In-Ga-Zn oxide (amorphous, 5:1:3 metal atomic ratio), O atom (bonded to 3 In at 2.06 to 2.18 Å), no defects, quench #3
functional: r2SCAN meta-GGA
remark: such values missed their lab check; a learned potential made the glass
quadrupole coupling C_Q of ¹⁷O: 4.85 MHz
field-gradient asymmetry η: 0.39

a-InGaZnO$_{4}$ (cooling rate 270 K/ps), O atom (bonded to 2 In and 1 Ga; to 2 In, 1 Ga and 1 Zn without the defect; 2.14 Å from the defect) at an O vacancy holding two H (charge +2; as one H on metal and a hydroxyl; the missing O was bonded to 3 Zn; nearest metals Zn at 1.8 Å, Zn at 2.2 Å, Zn at 2.5 Å, Zn at 3.2 Å and In at 3.7 Å)
functional: r2SCAN meta-GGA
remark: such values missed their lab check; a learned potential made the glass
quadrupole coupling C_Q of ¹⁷O: 3.48 MHz
field-gradient asymmetry η: 0.55

amorphous In-Ga-Zn oxide (In:Ga:Zn = 2:2:1), O atom (bonded to 2 In and 2 Ga; 3.56 Å from the defect) at interstitial H (charge +1; as a hydroxyl; nearest metals Ga at 2.4 Å, Zn at 2.5 Å, Ga at 2.5 Å, Ga at 2.8 Å and In at 2.9 Å)
functional: r2SCAN meta-GGA
remark: such values missed their lab check; a learned potential made the glass; includes a lasting rearrangement of the glass
quadrupole coupling C_Q of ¹⁷O: -2.10 MHz
field-gradient asymmetry η: 0.25

amorphous In-Ga oxide (In:Ga = 1:5), O atom (bonded to 3 Ga; 3.48 Å from the defect) at an O vacancy holding one H (charge +1; as H on metal; the missing O was bonded to 3 Ga; nearest metals Ga at 1.8 Å, Ga at 2.2 Å, Ga at 2.3 Å, Ga at 2.8 Å and Ga at 3.4 Å)
functional: r2SCAN meta-GGA
remark: such values missed their lab check; a learned potential made the glass
quadrupole coupling C_Q of ¹⁷O: 5.08 MHz
field-gradient asymmetry η: 0.80